With HSE06, we obtain for Ge3AsO4F3 (space group R3, rhombohedral) (at p = 2 GPa) a computed band gap of 4.97 eV.